Computed values

clean Al(111) single-crystal surface, ordered monolayer of the carboxylic acid C13H26O2 (R-COOH → RCOO* + ½ H2, R = dodecyl), 4.84 molecules per square nanometre, with 1 in the computational cell; rev-vdW-DF2; gauche defect count of the molecular tails: 0 per cell; average number of bonds anchoring the adsorbate to the surface: 2 per molecule; mean d(O_mol–Al_surf): 1.92 angstrom
bare hexagonal La2O3(0001), ordered monolayer of the thiol C18H38S (R-SH → RS* + H*, R = octadecyl, H* on a surface anion), 3.74 molecules per nm², 2 per cell; rev-vdW-DF2 (remark: includes a rearrangement of the surface); gauche defect count of the molecular tails: 0 per cell; average number of bonds anchoring the adsorbate to the surface: 3 per molecule; mean d(S_mol–La_surf): 3.10 angstrom
bare RuAl(110), ordered monolayer of the thiol C18H38S (R-SH → RS* + ½ H2, R = octadecyl), 5.32 molecules per nm², 2 per cell; rev-vdW-DF2 (remark: r2SCAN+rVV10's magnetism here may be an artefact); gauche defect count of the molecular tails: 0 per cell; average number of bonds anchoring the adsorbate to the surface: 2 per molecule; mean d(S_mol–Ru_surf): 2.34 angstrom
clean Pt(111) single-crystal surface, ordered monolayer of the phosphonic acid C11H25O3P (R-PO(OH)2 → RPO3H* + ½ H2, R = undecyl), 4.28 molecules per square nanometre, with 2 in the computational cell; rev-vdW-DF2; gauche defect count of the molecular tails: 0 per cell; average number of bonds anchoring the adsorbate to the surface: 2 per molecule; mean d(O_mol–Pt_surf): 2.16 angstrom
clean Ir(111) single-crystal surface, ordered monolayer of the carboxylic acid C11H5F17O2 (R-COOH → RCOO* + ½ H2, R = 1H,1H,2H,2H-perfluorodecyl), 2.24 molecules per square nanometre, with 1 in the computational cell; rev-vdW-DF2; gauche defect count of the molecular tails: 0 per cell; average number of bonds anchoring the adsorbate to the surface: 2 per molecule; mean d(O_mol–Ir_surf): 2.10 angstrom
bare GaN(10-10), ordered monolayer of the sulfonic acid C12H26O3S (R-SO3H → RSO3* + H*, R = dodecyl, H* on a surface anion), 4.06 molecules per nm², 2 per cell; rev-vdW-DF2; gauche defect count of the molecular tails: 0 per cell; average number of bonds anchoring the adsorbate to the surface: 1.5 per molecule; mean d(O_mol–Ga_surf): 1.97 angstrom
rutile TiO2, clean (110) surface, ordered monolayer of the thiol C11H24OS (R-SH → RS* + H*, R = 11-hydroxyundecyl, H* on a surface anion), 5.23 molecules per square nanometre, with 2 in the computational cell; rev-vdW-DF2 (remark: sensitive to the slab's thickness; not every molecule is bonded to the surface; protons moved, so the layer isn't quite the equation's product); gauche defect count of the molecular tails: 0 per cell; average number of bonds anchoring the adsorbate to the surface: 0.5 per molecule; d(S_mol–Ti_surf): 2.39 angstrom
clean Pd(111) single-crystal surface, ordered monolayer of the thiol C10H5F17S (R-SH → RS* + ½ H2, R = 1H,1H,2H,2H-perfluorodecyl), 3.05 molecules per square nanometre, with 1 in the computational cell; rev-vdW-DF2 (remark: r2SCAN+rVV10's magnetism here may be an artefact); gauche defect count of the molecular tails: 0 per cell; average number of bonds anchoring the adsorbate to the surface: 3 per molecule; mean d(S_mol–Pd_surf): 2.34 angstrom